First-principles data

InGaSSe, sheet | HSE06 (remark: doubtful) | electron affinity χ: 4.2 eV
BaAgCdGe2 (space group F222) | PET-OMAD-S (machine-learned potential) | volume: 23 Å^3/atom